Within DFT-PBEsol, Co substituting for Ru at the coincidence interface of RuAl(110) with Si-terminated 3C-SiC(111) (one solute atom per 1.64 nm², matched at 13:20 surface cells, rotated by 16.1°, SiC strained by 0.8% and -1.3%) (remark: not checked against measurements; an idealized interface, with no sites tried inside the SiC) is found to have an impurity segregation energy at the most favourable site with respect to a substitutional lattice site in bulk RuAl (negative = exothermic) of 0.00 eV.
Within binary-encounter-Bethe (BEB) theory on Hartree-Fock orbitals with an ωB97M-V threshold, gaseous GaCp (name: (cyclopentadienyl)gallium) (remark: not checked against measurements) is found to have a total ionisation cross section σ_ion for 10 eV electrons of 0.748 Å².
Within harmonic transition-state theory on r²SCAN+rVV10//rev-vdW-DF2, the reaction Pt(CH2CHCH2)2* → Pt(CH2CHCH2)(CH2CHCH)* + H* on Si-terminated PtSi(011) (axes b < a < c) precovered with 3.8 CH3 per nm² (surface cell area 1.58 nm²) (remark: the same calculation in rev-vdW-DF2 missed its lab check on clean surfaces' barriers; the layer rearranges into a higher form than its reference, and a lower one may exist; the barrier may be too high, as the path starts above the reactants' lowest state; the barrier may be too low, as DFT didn't follow the whole path; may be too fast, as any rise to the separated fragments isn't counted) is found to have a log10 of the forward rate coefficient in s⁻¹ at 200 °C of -0.6, a log10 of the forward rate coefficient in s⁻¹ at 300 °C of 1.8 and a log10 of the forward rate coefficient in s⁻¹ at 400 °C of 3.5.
A substitutional Rh impurity at the Ga site in ordered Ga0.5Al0.5Sb (space group P-4m2, tetragonal) (ordered alloy) was studied in DFT-HSE06 (remark: a charge may not be stable), where its lowest stable charge state equals -2 e.
Within CCSD(T)//ωB97X-D3(BJ), the gas-phase dissociation MnCp(NH2) → MnCp + NH2 (remark: not checked against measurements) is found to have a BDE at 0 K of 3.30 eV.
Rh(CH2CHCH2)* → Rh(CH2CHCH)* + H* on Rh(100) was studied in rev-vdW-DF2 (remark: this method missed its lab check), where its energy barrier for the surface reaction from the adsorbed initial state equals 0.35 eV.
an O vacancy near the interface of HfO2 on SiO2 on Si(001) (0.9 Å into the amorphous HfO2 from interface 3, the second interface of SiO2 with HfO2, at a site bonded to 2 Hf + 1 Si, Fermi level at the VBM of Si, against O2 molecules) was studied in HISS (remark: one site in one model; not checked against measurements), where its E_f (q = +1) equals 6.51 eV and its E_f (q = 0) equals 6.47 eV.
Within PBE0-D3(BJ)/SMD//B3LYP-D4, the aqueous cleavage of the Si-O bond of Si-OH at a corner of the cage Si4O6, whose other corners bear H (a cluster model of SiO2) by acid hydrolysis with H3O⁺ (3 further explicit waters, etchant at 1 mol/L, associative path) (remark: this method missed its lab check; the change with temperature is unreliable; probably too high, as the hydronium must stay beside the bond) is found to have a per-bond log10 TST rate (rate in s⁻¹) for 1 M etchant at T = 80 °C of 0.7 and a per-bond log10 TST rate (rate in s⁻¹) for 1 M etchant at T = 160 °C of 1.0.
Within r²SCAN on r²SCAN+rVV10 geometries, a free-standing (-111) film of 6 cation layers cut from monoclinic (P21/c) ZrO2 (with 2 H2O taken up on each face, doped with 2 Y for Zr and 1 O vacancy per 44 Å² cell, dopants in the outermost cation layer) (remark: not checked against measurements; sensitive to the arrangement of H) is found to have a doping-induced change in the vacuum level difference (dopant-side surface minus opposite surface) of -1.46 eV.
The band of the umbrella of GeH3 bonded to Si (one mode per cell) at the reacting site after the step Ge2H6(g) → GeH3* + GeH3* (at the two atoms of one dimer (bare Si and bare Sn)) on Si(001)-(2×1) slab with the remaining surface sites passivated by hydrogen (cell area 2.4 nm²) was studied in rev-vdW-DF2 (remark: not checked against measurements; the product may have lower forms), where its infrared intensity I⊥ (per cell, field perpendicular to the surface plane) equals 110 km/mol.
Within RPBE//r²SCAN+rVV10, the removal of one surface atom as LaF3(g) on fluorinated hexagonal La2O3(0001) model with F, restructured, after 2.5 O per nm² were each replaced by 2 F (1.20 nm² surface cell) (remark: not checked against measurements; a rebuilt layer, which a real surface needn't reach; an upper bound) is found to have an E_removal (easiest site found, any ligands from the surface) of 1.62 eV.
Within TASK on r²SCAN geometries, bulk AlSb (F-43m) in which 1.56% of the aluminum sites are occupied by silicon (impurity density 2.7×10²⁰ cm⁻³) (neutral dopants in a periodic supercell, lattice constants fixed at the undoped r2SCAN+rVV10 values, without SOC) (remark: not checked against measurements) is found to have a calculated mean energy of the majority-spin in-gap impurity band above the valence band maximum of 1.77 eV, a calculated lower edge of the spin-up (majority) impurity band in the bandgap relative to EV of 1.50 eV, a calculated top of the spin-up (majority) in-gap impurity band, referenced to the valence band top of 1.85 eV, a fractional occupancy f of the majority-spin impurity band within the gap of 91 %, a weight of the majority-spin in-gap impurity states on the Si site of 20 % and a projection of the spin-up (majority) in-gap impurity band onto the atoms adjacent to Si of 48 %.
Within r²SCAN+rVV10, one Xe atom in a-Si:H with 10 at.% H (H12Si108 model) (at one cell's bottleneck, in a ring of 16 Si atoms, centred 1.33 Å from the nearest atom of the undisturbed glass, closest contact Xe to H 2.43 Å, at the transition state) (remark: a learned potential made the glass) is found to have a maximum guest harmonic frequency in the frozen-host approximation of 140 cm⁻¹ and a rigid-host harmonic frequency ω of guest mode 2 (in descending order of frequency) of 100 cm⁻¹.
Within RPBE on rescaled rev-vdW-DF2 geometries, H absorbed interstitially just under the (100) surface of Mo (weakest-bound of 12 H_ads per cell (15.1 nm⁻²) taken to its lowest-energy H_sub site ≤ 2.15 Å deep, the rest remaining H_ads) (remark: the same calculation in rev-vdW-DF2 missed its lab check on pure metals) is found to have an E − E(H on surface) of 0.92 eV.
Within r²SCAN on r²SCAN+rVV10 geometries, reacted F2 (split into 2 × F (on Al)) on adsorbate-free Al (111) facet (adsorbed at an areal density of 0.91/nm²) (remark: other products may be lower) is found to have a work function after adsorption of 4.93 eV.
An O atom (bonded to 3 Ga; 3.16 Å from the defect) at an O vacancy (charge +2; the missing O was bonded to 2 Ga; nearest metals Ga at 2.5 Å, Ga at 2.9 Å, Ga at 3.2 Å, Ga at 3.4 Å and Ga at 3.6 Å) in glassy Ga2O3 was studied in DFT-r2SCAN (remark: not checked against measurements; a learned potential made the glass; includes a lasting rearrangement of the glass; without the cell's charged background, about 0.2 eV higher per unit of positive charge; with the core hole its sign may differ), where its initial-state O 1s binding energy relative to the average for oxygen in the defect-free film equals 0.66 eV and its initial-state O 1s core-level binding energy shift relative to the same atom in the defect-free structure equals 0.26 eV.